Task: estimate the DFT (LDA) result for monoclinic SnPbSeTe (space group P21/m) (ε_biax = -2.4% in the (100) plane).
Answer: volume 28 Å³ per atom